Q: What does r2SCAN+rVV10//rev-vdW-DF2 give for the surface reaction CHNH_ads → CNH_ads + H_ads on single-crystal Cu(111) (remark: the same calculation in rev-vdW-DF2 missed its lab check)?
A: The activation barrier from the adsorbed reactant is 1.00 eV.

Task: estimate the RPBE//rev-vdW-DF2 result for the reaction Rh(acac)(cod)* → Rh(acac)* + cod* on Rh(111) precovered with 3.8 NH per nm² (1.57 nm² cell, acac: acetylacetonate, cod: 1,5-cyclooctadiene) (remark: DFT didn't follow the whole path; the reactant is unbound in this method, so this means little).
Answer: activation barrier from the adsorbed reactant 2.17 eV

Task: estimate the r2SCAN+rVV10//rev-vdW-DF2 result for breakdown of BH2N(CH3)2 already adsorbed on molybdenum (111) into N(CH3)2* and BH2* (remark: the same calculation in rev-vdW-DF2 missed its lab check).
Answer: activation barrier from the adsorbed reactant 0.59 eV and energy of the transition state relative to the gas-phase reactant -1.63 eV

Q: What does optB88-vdW//rev-vdW-DF2 give for the reaction Al(hfac)I* → Al(hfac)* + I* on Al-terminated θ-CuAl2(001) (hfac: hexafluoroacetylacetonate) (remark: the same calculation in rev-vdW-DF2 missed its lab check; the top lies below the separated reactants or products)?
A: The activation barrier from the adsorbed reactant is 0.72 eV.

Q: What does rev-vdW-DF2 give for cyclo[C(CCH2)CCHCHCH]* → cyclo[C(CCH)CCHCHCH]* + H* on Ni/Si-terminated NiSi(111) (remark: this method missed its lab check)?
A: The activation barrier from the adsorbed reactant is 1.07 eV.

Task: estimate the RPBE//rev-vdW-DF2 result for the reaction Al(CH3CH(CH2)CH3)2F* → Al(CH3CH(CH2)CH3)2* + F* on Al/Co-terminated CoAl(110) (remark: only an estimate, as no saddle converged; the top lies below the separated reactants or products).
Answer: activation barrier from the adsorbed reactant 0.50 eV and energy of the transition state relative to the gas-phase reactant 0.36 eV

Q: What does rev-vdW-DF2 give for the reaction CN* → C* + N* on Si-terminated NbSi2(10-12) (remark: this method missed its lab check; the surface itself rearranges; a much lower path may exist)?
A: The activation barrier from the adsorbed reactant is 1.47 eV.

Q: What does RPBE//rev-vdW-DF2 give for MoO(NH2)Cl2* → MoO(HCl)(NH)Cl* on the Mo/N-terminated β-Mo2N(001) surface?
A: The activation barrier from the adsorbed reactant is 2.48 eV.

Q: What does optB88-vdW//rev-vdW-DF2 give for the step with initial state cyclo[C(CHC)CCHCHCCH(O)]* and final state CCHCHCC(CHC)CHO* on Ru (10-15) (remark: the same calculation in rev-vdW-DF2 missed its lab check)?
A: The activation barrier from the adsorbed reactant is 1.09 eV.

Task: estimate the rev-vdW-DF2 result for the step NiO(L)* → Ni(L)* + O* on Ni(111) (L = N,N'-dimethylacetamidinate) (Me-amd: N,N'-dimethylacetamidinate) (remark: this method missed its lab check).
Answer: activation barrier from the adsorbed reactant 0.38 eV

Q: What does rev-vdW-DF2 give for SiI4(ads) → SiI3(ads) + I(ads) on tetragonal MoSi2(112) (Si termination, Si precoverage 7.3 nm⁻²) (1.24 nm² surface supercell) (remark: this method missed its lab check on clean surfaces' barriers; the search may have missed a lower arrangement of the layer)?
A: The activation barrier from the adsorbed reactant is 0.32 eV and the energy of the transition state relative to the gas-phase reactant is -0.58 eV.

Q: What does optB88-vdW//rev-vdW-DF2 give for the reaction Ni(CH2CHCH2)(Cp)* → Ni(cyclo[CCHCHCHCH])(CH2CHCH2)* + H* on Al/Ni-terminated NiAl(110) precovered with 12.8 Al per nm² (0.94 nm² cell) (remark: the same calculation in rev-vdW-DF2 missed its lab check on clean surfaces' barriers)?
A: The activation barrier from the adsorbed reactant is 1.14 eV and the energy of the transition state relative to the gas-phase reactant is 0.27 eV.

Task: estimate the RPBE//rev-vdW-DF2 result for Al–acac bond scission (Al(acac)(CH3)2* → Al(CH3)2* + acac*) over Al/Sc-terminated Al3Sc(111) (acac: acetylacetonate) (remark: an earlier saddle may be higher; the reactant is unbound in this method, so this means little).
Answer: activation barrier from the adsorbed reactant 0.36 eV

Task: estimate the optB88-vdW//rev-vdW-DF2 result for the surface reaction CH2NCH2_ads → CH2N_ads + CH2_ads at the N/Ti-terminated (100) surface of TiN (remark: the same calculation in rev-vdW-DF2 missed its lab check).
Answer: activation barrier from the adsorbed reactant 1.78 eV

Task: estimate the rev-vdW-DF2 result for HCN* → CN* + H* on the N-terminated ε-TaN(10-11) surface (remark: this method missed its lab check).
Answer: activation barrier from the adsorbed reactant 1.05 eV and energy of the transition state relative to the gas-phase reactant -2.25 eV

Q: What does RPBE//rev-vdW-DF2 give for the reaction CH3* → CH2* + H* on Si-terminated PtSi(011) (axes b < a < c)?
A: The activation barrier from the adsorbed reactant is 2.07 eV.

Task: estimate the optB88-vdW//rev-vdW-DF2 result for the decomposition of surface-bound Al(CH3)2Cl to surface-bound Al(CH3)Cl and CH3 on aluminum-terminated RuAl(100) (remark: the same calculation in rev-vdW-DF2 missed its lab check).
Answer: activation barrier from the adsorbed reactant 0.81 eV and energy of the transition state relative to the gas-phase reactant -0.98 eV

Task: estimate the rev-vdW-DF2 result for the surface reaction CH2CH_ads → C2H2_ads + H_ads on single-crystal Pt(111) (remark: this method missed its lab check).
Answer: activation barrier from the adsorbed reactant 0.77 eV

Task: estimate the rev-vdW-DF2 result for the reaction cyclo[C(CH3)(O)CHCHCHCH]* → (MeCp)* + O* on Ir(211) (remark: this method missed its lab check).
Answer: activation barrier from the adsorbed reactant 1.09 eV

Q: What does r2SCAN+rVV10//rev-vdW-DF2 give for the reaction Hf(CH2)* → Hf* + CH2* on Hf/N-terminated HfN(100) (remark: the same calculation in rev-vdW-DF2 missed its lab check; the program warned about an electronic state)?
A: The activation barrier from the adsorbed reactant is 1.94 eV.

Q: What does optB88-vdW//rev-vdW-DF2 give for CCHCHCCHC* dissociation to CHCCHCHC* + C* on C49-TiSi2(021) (Si termination, a < c < b setting) (remark: the same calculation in rev-vdW-DF2 missed its lab check)?
A: The activation barrier from the adsorbed reactant is 1.67 eV.

Task: estimate the RPBE//rev-vdW-DF2 result for the reaction AlH(CH3)Br* → Al(CH3)Br* + H* on Al-terminated Al3Ti(110).
Answer: activation barrier from the adsorbed reactant 0.22 eV and energy of the transition state relative to the gas-phase reactant -0.95 eV

Task: estimate the optB88-vdW//rev-vdW-DF2 result for bond cleavage in SiH3SiH2SiH2* yielding SiH3SiH2* and SiH2* on the Sc/Si-terminated (010) facet of ScSi (axes chosen so that c < a < b) (remark: the same calculation in rev-vdW-DF2 missed its lab check; the program warned about an electronic state).
Answer: activation barrier from the adsorbed reactant 0.67 eV

Q: What does rev-vdW-DF2 give for the surface reaction CH2NH_ads → CHNH_ads + H_ads on single-crystal Co(0001) (remark: this method missed its lab check)?
A: The activation barrier from the adsorbed reactant is 0.23 eV and the energy of the transition state relative to the gas-phase reactant is -1.30 eV.